Relaxed structures from a DFT study of Sn(NMe2)4 adsorbed on fluorinated anatase TiO2(101), with 5.2 terminal F and 5.2 bridging F per nm²

They can include metastable forms and reference structures, such as a clean host or a free molecule. Learned potentials proposed many of the starting structures, and made any amorphous part.

A slab (C8F24H24N4O84SnTi48, net moment 1.7 μB), relaxed in r2SCAN+rVV10 with the first 42 atoms held:
193
Lattice="11.3252 0 0 0 10.2475 0 0 0 39" pbc="T T F"
F 3.767 3.546 5.002
F 7.538 3.544 5.002
F 11.314 3.545 5
F 1.879 8.669 5.002
F 5.65 8.667 5.001
F 9.429 8.669 5.001
F 3.764 1.224 6.089
F 7.542 1.224 6.09
F 11.317 1.224 6.089
F 1.877 6.347 6.089
F 5.652 6.347 6.089
F 9.429 6.348 6.089
Ti 3.766 3.128 6.697
Ti 7.542 3.128 6.697
Ti 11.317 3.127 6.695
Ti 1.878 8.25 6.697
Ti 5.652 8.25 6.696
Ti 9.428 8.251 6.696
O 1.878 3.411 6.979
O 5.653 3.412 6.982
O 9.428 3.411 6.98
O 3.765 8.535 6.982
O 7.541 8.535 6.98
O 11.316 8.536 6.98
O 3.765 4.921 7.495
O 7.541 4.921 7.494
O 11.316 4.92 7.494
O 1.878 10.044 7.495
O 5.653 10.044 7.493
O 9.428 10.045 7.494
Ti 3.766 0.142 7.724
Ti 7.541 0.141 7.724
Ti 11.317 0.142 7.724
Ti 1.879 5.265 7.725
Ti 5.654 5.265 7.725
Ti 9.43 5.266 7.725
O 3.767 1.957 8.402
O 7.542 1.957 8.403
O 11.316 1.958 8.403
O 1.879 7.081 8.402
O 5.655 7.081 8.403
O 9.43 7.081 8.403
O 1.878 4.924 9.573
O 5.653 4.923 9.572
O 9.429 4.923 9.572
O 3.765 10.048 9.572
O 7.541 10.047 9.571
O 11.316 10.047 9.572
Ti 3.765 1.677 10.265
Ti 7.54 1.679 10.265
Ti 11.317 1.678 10.265
Ti 1.878 6.801 10.266
Ti 5.652 6.802 10.266
Ti 9.429 6.802 10.266
O 1.878 2.025 10.463
O 5.653 2.025 10.463
O 9.428 2.024 10.464
O 3.765 7.147 10.463
O 7.541 7.147 10.464
O 11.316 7.148 10.464
O 3.765 3.506 11.043
O 7.541 3.506 11.042
O 11.316 3.505 11.042
O 1.878 8.629 11.042
O 5.653 8.629 11.04
O 9.429 8.629 11.043
Ti 1.878 3.858 11.214
Ti 5.653 3.858 11.212
Ti 9.429 3.857 11.211
Ti 3.765 8.981 11.213
Ti 7.54 8.98 11.21
Ti 11.316 8.982 11.213
O 3.764 0.59 11.911
O 7.54 0.59 11.909
O 11.317 0.59 11.912
O 1.876 5.714 11.913
O 5.652 5.715 11.911
O 9.43 5.713 11.912
O 1.876 3.554 13.11
O 5.654 3.555 13.108
O 9.429 3.553 13.108
O 3.765 8.677 13.106
O 7.538 8.678 13.106
O 11.317 8.68 13.111
Ti 3.764 0.288 13.773
Ti 7.541 0.292 13.769
Ti 11.316 0.29 13.774
Ti 1.877 5.411 13.776
Ti 5.651 5.414 13.773
Ti 9.429 5.413 13.773
O 1.876 0.643 13.976
O 5.653 0.643 13.973
O 9.428 0.649 13.966
O 3.764 5.768 13.973
O 7.54 5.768 13.972
O 11.315 5.767 13.978
O 3.765 2.118 14.565
O 7.541 2.119 14.566
O 11.315 2.12 14.57
O 1.876 7.244 14.566
O 5.653 7.243 14.567
O 9.428 7.242 14.563
Ti 1.878 2.467 14.734
Ti 5.652 2.467 14.727
Ti 9.428 2.468 14.727
Ti 3.764 7.59 14.734
Ti 7.541 7.59 14.727
Ti 11.315 7.591 14.735
O 9.422 4.349 15.439
O 1.881 4.351 15.444
O 5.651 4.353 15.441
O 3.762 9.473 15.437
O 7.555 9.477 15.435
O 11.3 9.48 15.446
O 1.876 2.194 16.636
O 5.653 2.196 16.627
O 9.431 2.193 16.639
O 3.759 7.318 16.633
O 7.544 7.322 16.63
O 11.315 7.324 16.636
Ti 7.538 9.167 17.248
Ti 1.881 4.028 17.263
Ti 5.643 4.035 17.257
Ti 9.431 4.05 17.259
Ti 3.761 9.15 17.254
Ti 11.317 9.157 17.261
O 3.761 4.378 17.519
O 7.536 4.37 17.529
O 11.319 4.383 17.51
O 1.875 9.508 17.502
O 5.649 9.506 17.492
O 9.427 9.496 17.552
O 7.541 0.766 18.028
O 5.651 5.882 18.047
O 9.425 5.891 18.03
O 3.766 0.757 18.051
O 11.31 0.755 18.085
O 1.878 5.88 18.071
Ti 1.879 1.048 18.305
Ti 5.642 1.047 18.278
Ti 9.422 1.069 18.278
Ti 3.763 6.174 18.321
Ti 7.532 6.172 18.282
Ti 11.322 6.169 18.304
F 1.867 2.944 18.937
F 5.619 2.945 18.924
F 9.459 2.975 18.924
F 0.029 8.074 18.935
F 3.77 8.078 18.931
F 7.487 8.089 18.921
F 1.911 0.614 20.024
F 5.704 0.62 20.01
F 3.787 5.765 20.037
F 7.572 5.809 20.025
F 11.26 5.768 20.031
F 9.356 0.726 20.053
H 9.256 8.439 20.278
H 7.102 2.665 20.689
H 0.055 2.091 20.921
H 8.697 3.204 21.232
H 6.81 9.036 21.2
C 9.574 8.348 21.32
H 10.582 8.745 21.416
C 7.676 3.018 21.552
H 9.581 7.275 21.552
H 7.231 3.972 21.861
C 0.001 2.408 21.967
H 10.638 3.25 22.043
H 7.223 7.521 21.997
C 7.282 8.609 22.097
H 0.955 10.112 22.099
N 8.661 9.018 22.204
H 5.648 1.399 22.291
H 0.996 2.769 22.251
N 7.622 2.086 22.659
N 10.942 1.347 22.888
C 0.648 0.327 23.044
Sn 9.042 0.688 23.013
H 6.724 8.94 22.975
C 6.266 1.812 23.099
H 5.8 2.752 23.421
H 1.541 0.788 23.483
H 0.312 9.792 23.73
H 6.27 1.121 23.943
H 9.01 8.371 24.68
N 8.543 0.157 24.906
H 8.196 2.153 25.458
C 8.995 9.142 25.454
C 8.539 1.214 25.9
H 10.001 9.198 25.901
H 8.309 8.808 26.243
H 9.529 1.39 26.348
H 7.85 0.96 26.716

A slab (C8F24H24N4O84SnTi48), relaxed in r2SCAN+rVV10 with the first 42 atoms held:
193
Lattice="11.3252 0 0 0 10.2475 0 0 0 39" pbc="T T F"
F 3.767 3.546 5.002
F 7.538 3.544 5.002
F 11.314 3.545 5
F 1.879 8.669 5.002
F 5.65 8.667 5.001
F 9.429 8.669 5.001
F 3.764 1.224 6.089
F 7.542 1.224 6.09
F 11.317 1.224 6.089
F 1.877 6.347 6.089
F 5.652 6.347 6.089
F 9.429 6.348 6.089
Ti 3.766 3.128 6.697
Ti 7.542 3.128 6.697
Ti 11.317 3.127 6.695
Ti 1.878 8.25 6.697
Ti 5.652 8.25 6.696
Ti 9.428 8.251 6.696
O 1.878 3.411 6.979
O 5.653 3.412 6.982
O 9.428 3.411 6.98
O 3.765 8.535 6.982
O 7.541 8.535 6.98
O 11.316 8.536 6.98
O 3.765 4.921 7.495
O 7.541 4.921 7.494
O 11.316 4.92 7.494
O 1.878 10.044 7.495
O 5.653 10.044 7.493
O 9.428 10.045 7.494
Ti 3.766 0.142 7.724
Ti 7.541 0.141 7.724
Ti 11.317 0.142 7.724
Ti 1.879 5.265 7.725
Ti 5.654 5.265 7.725
Ti 9.43 5.266 7.725
O 3.767 1.957 8.402
O 7.542 1.957 8.403
O 11.316 1.958 8.403
O 1.879 7.081 8.402
O 5.655 7.081 8.403
O 9.43 7.081 8.403
O 1.878 4.924 9.572
O 5.654 4.924 9.572
O 9.429 4.923 9.572
O 3.766 10.048 9.572
O 7.54 10.047 9.571
O 11.316 10.048 9.571
Ti 3.766 1.678 10.266
Ti 7.541 1.679 10.265
Ti 11.317 1.678 10.265
Ti 1.879 6.801 10.266
Ti 5.652 6.801 10.266
Ti 9.429 6.802 10.266
O 1.879 2.024 10.463
O 5.654 2.024 10.464
O 9.429 2.024 10.464
O 3.766 7.148 10.463
O 7.541 7.147 10.464
O 11.316 7.148 10.464
O 3.767 3.506 11.04
O 7.541 3.506 11.041
O 11.316 3.506 11.04
O 1.878 8.63 11.041
O 5.653 8.629 11.04
O 9.429 8.63 11.04
Ti 1.879 3.857 11.216
Ti 5.653 3.858 11.215
Ti 9.429 3.857 11.213
Ti 3.766 8.983 11.213
Ti 7.541 8.981 11.21
Ti 11.317 8.983 11.212
O 3.768 0.591 11.911
O 7.542 0.59 11.91
O 11.316 0.591 11.91
O 1.879 5.714 11.911
O 5.652 5.714 11.912
O 9.429 5.714 11.91
O 1.879 3.554 13.106
O 5.654 3.555 13.109
O 9.43 3.555 13.108
O 3.766 8.68 13.108
O 7.54 8.678 13.105
O 11.314 8.68 13.106
Ti 3.767 0.29 13.775
Ti 7.541 0.291 13.771
Ti 11.318 0.291 13.774
Ti 1.878 5.411 13.774
Ti 5.651 5.412 13.774
Ti 9.429 5.415 13.771
O 1.879 0.644 13.97
O 5.655 0.644 13.974
O 9.429 0.645 13.973
O 3.765 5.767 13.976
O 7.54 5.769 13.97
O 11.316 5.768 13.974
O 3.768 2.121 14.563
O 7.542 2.119 14.565
O 11.316 2.12 14.563
O 1.878 7.244 14.563
O 5.653 7.244 14.563
O 9.428 7.244 14.561
Ti 1.88 2.465 14.738
Ti 5.654 2.467 14.738
Ti 9.429 2.466 14.732
Ti 3.765 7.593 14.733
Ti 7.54 7.59 14.726
Ti 11.317 7.593 14.73
O 1.876 4.347 15.436
O 5.658 4.352 15.442
O 9.421 4.355 15.439
O 3.767 9.48 15.442
O 7.542 9.473 15.435
O 11.321 9.478 15.439
O 1.883 2.191 16.63
O 5.651 2.196 16.635
O 9.432 2.198 16.631
O 3.767 7.326 16.628
O 7.538 7.317 16.631
O 11.31 7.323 16.628
Ti 1.879 4.026 17.257
Ti 5.645 4.03 17.26
Ti 9.431 4.036 17.254
Ti 3.766 9.159 17.262
Ti 7.54 9.172 17.254
Ti 11.322 9.163 17.26
O 3.764 4.371 17.511
O 7.539 4.375 17.529
O 11.314 4.376 17.509
O 1.882 9.501 17.523
O 5.654 9.505 17.518
O 9.431 9.503 17.514
O 7.544 0.765 18.033
O 1.877 5.887 18.014
O 3.769 0.758 18.073
O 11.316 0.76 18.052
O 5.648 5.881 18.051
O 9.428 5.88 18.063
Ti 1.881 1.049 18.325
Ti 5.653 1.047 18.314
Ti 9.433 1.045 18.297
Ti 0 6.176 18.283
Ti 3.759 6.174 18.295
Ti 7.536 6.178 18.272
F 1.869 2.952 18.93
F 5.646 2.953 18.937
F 9.437 2.953 18.927
F 3.781 8.071 18.928
F 7.548 8.089 18.917
F 11.312 8.077 18.925
F 1.86 0.641 20.039
F 5.713 0.647 20.038
F 9.405 0.651 20.031
F 0.031 5.769 20.012
F 3.718 5.755 20.011
F 7.518 5.817 20.033
H 7.59 3.413 20.516
H 9.358 7.571 20.655
H 10.109 4.081 20.981
H 6.884 8.238 21.119
C 7.549 3.166 21.582
H 7.778 2.097 21.669
C 9.531 7.739 21.724
H 5.402 6.231 21.768
H 9.862 8.779 21.83
H 6.535 3.346 21.939
H 10.099 2.635 21.985
C 9.886 3.711 21.988
H 10.332 7.077 22.053
C 7.235 8.405 22.144
H 7.579 9.445 22.188
N 8.506 3.928 22.348
H 4.694 4.703 22.288
N 8.332 7.534 22.508
C 5.001 5.701 22.631
H 10.547 4.214 22.696
H 6.4 8.276 22.833
H 4.095 6.228 22.953
Sn 7.936 5.685 23.289
N 5.969 5.66 23.716
H 5.312 3.811 24.567
C 5.528 4.856 24.84
N 9.206 5.609 24.843
H 9.249 3.513 24.893
H 9.253 7.69 25.073
H 4.606 5.28 25.259
C 9.481 4.368 25.532
H 6.28 4.855 25.632
C 9.481 6.785 25.639
H 10.544 4.306 25.802
H 10.544 6.821 25.912
H 8.901 4.263 26.462
H 8.901 6.805 26.575
